DFT results

Sc2Pt2SnTe [P-4m2] by optB86b-vdW → total magnetic moment per atom 0.00 Bohr magnetons per atom